Computed values

Compound & Symmetry & Case & Theory & Remark & Result \\
\hline
monoclinic hafnium oxide & P2_1/c, #14 & Pb-for-Hf substitution, charge -1, spin 1/2, about C1 symmetry, nucleus: O with 3 Hf at 2.12 to 2.19 Å and 1 Pb at 2.30 Å, 2.3 Å from the atom with the most spin & r2SCAN on HSE06 geometries & this charge is never the stable one; in a test radical the isotropic part was over 25% off the all-electron value & isotropic ¹⁷O hyperfine coupling a -73.4 MHz; axial ¹⁷O hyperfine coupling b (A∥ = a + 2b) -16.6 MHz \\
sapphire (alumina) & - & La-for-Al substitution adjacent to a C-for-O substitution, charge -1, spin 1/2, about C1 symmetry, nucleus: O with 3 Al at 1.80 to 1.93 Å and 1 La at 2.19 Å, 4.26 Å from the atom with the most spin & r2SCAN on HSE06 geometries & in a test radical the isotropic part was over 25% off the all-electron value & isotropic ¹⁷O hyperfine coupling a -8.76 MHz; axial ¹⁷O hyperfine coupling b (A∥ = a + 2b) -2.71 MHz \\
monoclinic zirconia & - & Si-for-Zr substitution adjacent to a N-for-O substitution, charge +2, spin 1/2, on the O site with 3 Zr at a mean 2.09 Å, about C1 symmetry, nucleus: O with 1 N at 1.36 Å and 2 Zr at 2.08 to 2.20 Å, 1.36 Å from the atom with the most spin & r2SCAN on HSE06 geometries & in a test radical the isotropic part was over 25% off the all-electron value & isotropic ¹⁷O hyperfine coupling a -29.4 MHz; axial ¹⁷O hyperfine coupling b (A∥ = a + 2b) -30.2 MHz \\
β-Ga2O3 & C2/m & S on O's site next to S on O's site, charge +1, spin 1/2, on the O site with 3 Ga at a mean 1.91 Å and the O site with 3 Ga at a mean 1.91 Å, about Ci symmetry, nucleus: O with 3 Ga at 1.84 to 1.93 Å, 3.15 Å from the atom with the most spin, mean of 2 alike & PBEsol on HSE06 geometries & this charge is never the stable one & isotropic ¹⁷O hyperfine coupling a -23.0 MHz; axial ¹⁷O hyperfine coupling b (A∥ = a + 2b) -4.72 MHz; quadrupole coupling eQVzz/h of ¹⁷O 6.75 MHz; net spin on the atom (in its Voronoi cell) 0.034 electrons \\
rutile GeO2 & P42/mnm & As on Ge's site next to interstitial H, charge +1, spin 1/2, about C1 symmetry, nucleus: O with 2 Ge at 1.88 to 1.89 Å and 1 As at 1.92 Å, 1.92 Å from the atom with the most spin & PBEsol on HSE06 geometries & this charge is never the stable one & isotropic ¹⁷O hyperfine coupling a -105 MHz; axial ¹⁷O hyperfine coupling b (A∥ = a + 2b) -11.5 MHz; quadrupole coupling eQVzz/h of ¹⁷O 7.96 MHz; net spin on the atom (in its Voronoi cell) 0.077 electrons \\
rutile SnO2 & P42/mnm & Tc on Sn's site, charge +2, spin 1/2, about D2h symmetry, nucleus: O with 3 Sn at 2.04 to 2.10 Å, 3.78 Å from the atom with the most spin, mean of 4 alike & DD-PBE0 on HSE06 geometries & - & isotropic ¹⁷O hyperfine coupling a -6.54 MHz; axial ¹⁷O hyperfine coupling b (A∥ = a + 2b) -1.87 MHz; quadrupole coupling eQVzz/h of ¹⁷O 6.87 MHz; net spin on the atom (in its Voronoi cell) 0.010 electrons \\
HfZrO4 (HZO) & Pc, #7 & W-for-Hf substitution adjacent to a Mg-for-Hf substitution, polar orthorhombic phase, Hf and Zr in alternate (001) planes, charge +1, spin 1/2, about C1 symmetry, nucleus: O with 2 Zr at 2.06 to 2.18 Å, 1 Hf at 2.07 Å and 1 Mg at 2.38 Å, 2.81 Å from the atom with the most spin & PBEsol on HSE06 geometries & - & isotropic ¹⁷O hyperfine coupling a -2.94 MHz; axial ¹⁷O hyperfine coupling b (A∥ = a + 2b) -5.17 MHz; quadrupole coupling eQVzz/h of ¹⁷O -1.32 MHz; net spin on the atom (in its Voronoi cell) 0.031 electrons \\